Simulation summary

## Ti at the Σ11 (113)[1$\bar{1}$0] symmetric tilt grain boundary in fcc Al, replacing Al, 1.08 solute atoms per nm²
LAK + Landauer transport results
remark: the same calculation in r2SCAN missed its lab check on pure metals' clean boundaries; may not be converged
specific resistance added to the clean boundary's: 0.096 fΩ m²
specific resistance: 0.457 fΩ m²
mean electron reflection probability: 39.2 %
Landauer conductance per area: 0.8569 ×10¹⁵ S/m²

## non-crystalline In-Ga oxide of metal composition In:Ga = 1:1, O atom (bonded to 2 In and 1 Ga; 3.13 Å from the defect) at an O vacancy holding one H (charge +1; as H on metal; the missing O was bonded to 3 In and 1 Ga; nearest metals Ga at 1.8 Å, In at 2.3 Å, In at 2.4 Å, Ga at 3.2 Å and In at 3.3 Å)
HSE06 on r²SCAN geometries results
remark: such values missed their lab check; a learned potential made the glass
quadrupole coupling C_Q of ¹⁷O: 5.88 MHz

## R-stacked bilayer MoS$_2$ sliding from the AbA BcB to the AbA CaC configuration, +4% in-plane biaxial strain, sites labeled bottom to top, uppercase for anions and lowercase for cations
DFT (LDA) results
remark: the same calculation in r2SCAN+rVV10 missed its lab check
width of a shear domain wall (Frenkel-Kontorova model): 3.01 nm

## a-SiO$_2$ with an OH site density of 4.1 sites/nm², tricarbonyl(trimethylenemethane)ruthenium adsorbed on a full inhibitor layer of 1,3-dimethylimidazol-2-ylidene (bound by IMe + H* → C5H9N2*; 0.7 per nm²), supercell area of 1.45 nm²
transition-state theory on optB88-vdW//r²SCAN+rVV10 results
remark: not checked against measurements; one patch of a glass that a learned potential made; the slab has a lower form; with estimated vibrations
Arrhenius activation energy of molecular desorption (250 °C): 0.79 eV
log10 of the rate constant of molecular desorption in s⁻¹ (150 °C): 8.2
log10 of the rate constant of molecular desorption in s⁻¹ (250 °C): 10.0
log10 of the rate constant of molecular desorption in s⁻¹ (350 °C): 11.2

## Rh(111) with adsorbed B$_2$H$_6$ and no other surface species or termination layer, coverage 1.01 per nm², reacted: split into B2H5 (on Rh) and H (on Rh), 2 B-H bonds opened
vdW-DF2 results
shortest bond from adsorbate B to surface Rh: 2.22 Å

## L21 ScNi$_2$Ga
TASK results
remark: not checked against measurements
product ρλ of resistivity and mean free path (constant mean free path): 8.73 ×10⁻¹⁶ Ω m²

## (010)-oriented freestanding β-Ga$_2$O$_3$ (C2/m) film 10 cation layers thick, Miller indices referred to a 12.2 × 3.0 × 5.8 Å cell, 4 H$_2$O adsorbed per 69 Å² surface cell on each side
r²SCAN+rVV10 results
remark: not checked against measurements
mean cation Bader charge in cation layer 1 (counted from the surface, mean of both faces): 1.93 e
mean cation Bader charge in cation layer 2 (counted from the surface, mean of both faces): 1.96 e
mean cation Bader charge in cation layer 3 (counted from the surface, mean of both faces): 1.96 e
mean cation Bader charge in cation layer 4 (counted from the surface, mean of both faces): 1.95 e
mean cation Bader charge in cation layer 5 (counted from the surface, mean of both faces): 1.95 e

## clean Si(001)-(2×1) with its surface layer replaced by Sb, neutral Sb atom on Si's site, surface supercell of 2.36 nm²
HSE06-D3(BJ)//r²SCAN+rVV10 results
remark: r2SCAN+rVV10 missed its lab check; includes a rearrangement of the surface; its electronic state is in doubt
segregation energy from the ninth atomic layer to the third atomic layer (under a dimer row) (negative if favourable): 0.17 eV

## cubic boron nitride [F$\bar{4}$3m, No. 216], $\mathrm{O_{i}}$, defect charge of -2
DFT-PBEsol results
on-site force constant of O (in any direction): 43.9 eV/Å²

## TiO$_2$:Al,H (rutile, 1 Al_Ti + 1 H_i in 8 f.u.), epitaxial (001) film at a biaxial strain of 0%, most stable of the arrangements tested, P1 structure
r²SCAN+rVV10 results
remark: not checked against measurements
share of O in the valence band edge: 0.97
share of Ti in the conduction band edge: 0.94
share of O in the conduction band edge: 0.06

## an adatom of Ag on free-standing monolayer 2H-WS2
dielectric-dependent range-separated hybrid r²SCAN results
remark: a charge is only barely stable; such values missed their lab check
transition level above valence band (0/-1): 2.87 eV
transition level below conduction band (0/-1): 0.06 eV
transition level relative to the vacuum level (0/-1): -3.56 eV

## non-crystalline In-Ga oxide of metal composition In:Ga = 2:1, O atom (bonded to 2 In and 1 Ga; 3.15 Å from the defect) at interstitial H (charge -1; as H on metal; nearest metals In at 1.9 Å, In at 1.9 Å, In at 2.8 Å, In at 3.0 Å and In at 3.3 Å)
DFT-r2SCAN results
remark: not checked against measurements; a learned potential made the glass; usually not the lowest form at this charge; includes a lasting rearrangement of the glass; without the cell's charged background, about 0.2 eV higher per unit of positive charge; with the core hole its sign may differ
initial-state O 1s binding-energy shift (relative to its element's mean in the defect-free film): -0.02 eV
initial-state O 1s binding-energy shift (relative to the same atom without the defect): -0.02 eV

## tungsten silicide, step edge parallel to [1$\bar{1}$1] between (110) terraces, C11b structure, unreconstructed, one layer high, from the vicinal (2 1 -1) surface with terraces 5.9 Å wide, lowest-energy edge termination in PBEsol at midway chemical potentials, whose least coordinated atom is Si with 5 neighbours, stoichiometric
r²SCAN+rVV10 on rescaled PBEsol geometries results
remark: this method missed its lab check
step formation energy per period: 392 meV
step formation energy per length: 86.8 meV/Å

## pristine MgO (100) facet, C atom (bonded to 2 F, and to O and Mg of the surface) of intact adsorbed CF2, coverage = 0.71/nm2
r²SCAN+rVV10 results
remark: at best metastable, as a reacted form is lower
bond length C-F: 1.45 Å
bond length C-O (to the surface): 1.40 Å
bond length C-Mg (to the surface): 2.14 Å
height above the adsorbate-free surface's top heavy atom: 1.3 Å

## the gas-phase dissociative electron attachment e⁻ + Ga(EtCp)Me → GaMe + EtCp⁻
r²SCAN-D4//ωB97X-D3(BJ) results
remark: not checked against measurements
thermochemical threshold energy at 0 K: -0.29 eV

## surface reaction CH$_3$CH$_2$OH(ads) + Cl(ads) → CH$_3$CH$_2$O(ads) + HCl(ads) on W(110)
RPBE//rev-vdW-DF2 results
remark: a lower path, on which other bonds change too, may exist
activation barrier from the separately adsorbed reactants: 1.23 eV

## first transition state in the aqueous cleavage of the Si-Si bond of SiH(OH)-SiH2 in the ring SiH(OH)(SiH2)3 (a cluster model of amorphous silicon) by OH⁻, 3 further explicit waters, etchant at 1 mol/L, associative path; at this point: Si-O forms
B3LYP-D4/C-PCM results
Si-Si distance (bond to the leaving group): 2.358 Å
magnitude of the imaginary frequency: 109 cm-1
Si-O distance (forming bond): 2.357 Å
angle between the forming bond and the bond to the leaving group: 76 degrees

## pair of neutral Ge and Tc atoms in vacuum, lowest state found, referenced to the free atoms
scalar-relativistic ωB97M-V results
remark: not checked against measurements
interaction energy (1.3 Å apart): 38.89 eV
interaction energy (1.4 Å apart): 23.75 eV
interaction energy (1.5 Å apart): 13.91 eV
interaction energy (1.6 Å apart): 7.455 eV
interaction energy (1.8 Å apart): 0.596 eV
interaction energy (2 Å apart): -1.858 eV

## monoclinic ZrO$_2$, space group P21/c, with Sc on 3.12% and Nb on 3.12% of cation sites, fully relaxed, single Zr$_{30}$ScNbO$_{64}$ SQS
DFT-HSE06 results
remark: not checked against measurements
calculated band gap (counting any defect levels): 4.64 eV

## bare cubic TaN(100), distorted, surface N atom (bonded to 4 Ta, and to Si of the adsorbate; 0.3 Å above the adsorbate-free surface's top heavy atom) beside reacted SiHMe3 (split into C3H9Si (on N) and H (on Ta)), coverage 0.65 per nm²
r²SCAN+rVV10 results
remark: the thin slab distorts; the surface is metastable, as it has a lower form; other products may be lower
shortest bond length N-Ta: 2.22 Å
longest bond length N-Ta: 2.34 Å
bond length N-Si (to the adsorbate): 1.78 Å

## monoclinic Al$_8$Mo$_3$ [C2/m, No. 12], $\mathrm{V_{Mo}}$, cell_angle_beta 101
RPBE + transition-state theory with r²SCAN vibrations results
remark: the same calculation in r2SCAN missed its lab check on diffusion in compounds; a lower path may exist; uses lower magnetic states in which it wasn't relaxed; the path runs obliquely to this direction
log10 of the defect's own diffusion coefficient in cm²/s at 300 °C (along a): -35.8

## wurtzite ZnO, stress-free
G0W0@r²SCAN on r²SCAN+rVV10 geometries results
remark: the same calculation in HSE06 missed its lab check; an electronic state is unsure
calculated band gap: 3.09 eV

## the reaction Ti(C2H5)CpCl2* + H* → TiCpCl2* + C2H6* on Al-terminated γ-TiAl(110)
harmonic transition-state theory on RPBE//rev-vdW-DF2 results
remark: may include the slab's own magnetism; the barrier may be far too high, as the path may not begin at the reactant's lowest pose
log10 of the backward rate constant in s⁻¹ (300 °C, per site at unit coverages): -10.9

## alpha-germanium monoselenide, $\mathrm{Ni_{i}}$
r²SCAN+rVV10 with HSE06 band edges results
remark: a lower state may be missing; a further charge may be stable; a charge may not be stable
highest stable charge: 2 e

## 4H-carborundum, $\mathrm{Cl_{C}}$, 4H polytype, charge +2, spin 1/2, on the hexagonal site of C, about Cs symmetry, nucleus: Si with 4 C at 1.87 to 1.90 Å, 3.15 Å from the atom with the most spin, mean of 2 alike
r²SCAN on HSE06 geometries results
remark: the isotropic part lacks core polarization
isotropic ²⁹Si hyperfine coupling a: -21.6 MHz
axial ²⁹Si hyperfine coupling b (A∥ = a + 2b): -1.51 MHz

## reactant complex of the gas-phase protolysis Ru(EtCp)2 + HCOOH → Ru(EtCp)(HCOO) + EtCpH, singlet; EtCpH: 1-ethylcyclopentadiene
PW6B95-D3(BJ)//ωB97X-D3(BJ) results
remark: not checked against measurements
enthalpy at 298 K relative to the separated reactants: -31.0 kJ/mol

## Cu_2 adsorbed on the (2×1) O/Mo(110) surface with 0.50 ML O in triply coordinated sites
r²SCAN+rVV10 results
remark: this method missed its lab check; reactions weren't searched for, so a lower one may exist
energy of a form that breaks surface bonds, relative to the lowest intact form: -0.32 eV

## elementary step Si$_3$H$_8$(ads) + Cl(ads) → SiH$_3$SiH$_2$SiH$_2$(ads) + HCl(ads) on tetragonal MoSi$_2$(112) with Si termination
harmonic transition-state theory on r²SCAN+rVV10//rev-vdW-DF2 results
remark: the same calculation in rev-vdW-DF2 missed its lab check on barriers
log10 of the forward rate constant in s⁻¹ (200 °C, per site at unit coverages): -2.5
log10 of the forward rate constant in s⁻¹ (300 °C, per site at unit coverages): 0.1
log10 of the forward rate constant in s⁻¹ (400 °C, per site at unit coverages): 1.9
log10 of the backward rate constant in s⁻¹ (300 °C, per site at unit coverages): 5.0

## bilayer of a-HfO$_2$ on top of a-Al$_2$O$_3$, Al atom (bonded to 3 O at 1.83 to 1.87 Å and 1 Hf at 3.09 Å; 1.5 Å from the defect's centre; 1.1 Å into the amorphous Al2O3 from the interface) at an O vacancy (charge -2; 0.5 Å into the amorphous Al2O3 from the interface) in a stack
HSE06 ΔSCF results
remark: atoms' shifts narrowly missed their lab check; one small model of the interface; the frozen core made Al's shifts 12% off in test molecules
core-level Al 2p binding-energy shift (relative to the same atom without the defect): -1.43 eV

## Cu(acac)2 adsorbed on Al-terminated θ-CuAl2(001) precovered with 5.5 CH3 per nm², 1.83 nm² cell, acac: acetylacetonate
optB88-vdW//rev-vdW-DF2 results
remark: the same calculation in rev-vdW-DF2 missed its lab check on clean surfaces; a bond is so stretched that an adsorbate may be little more than its pieces; the layer rearranges into a higher form than its reference, and a lower one may exist
adsorption energy (negative if bound): -3.71 eV

## gas-phase reaction La(hfac)3 → La(hfac)2 + hfac, hfac: hexafluoroacetylacetonato
ωB97M-V//PBE0-D3(BJ) results
remark: not checked against measurements
bond dissociation enthalpy at 298 K: 462.3 kJ/mol
Gibbs energy of reaction at 298 K and 1 bar: 399 kJ/mol
Gibbs energy of reaction at 500 K and 1 bar: 352 kJ/mol
Gibbs energy of reaction at 700 K and 1 bar: 304 kJ/mol

## alpha-germanium, $\mathrm{Mn_{i}}$
DFT-r2SCAN results
distance from the Mn atom to its nearest neighbour, Ge (charge +2): 2.53 Å
distance from the Mn atom to its nearest neighbour, Ge (charge +1): 2.48 Å
distance from the Mn atom to its nearest neighbour, Ge (charge 0): 2.47 Å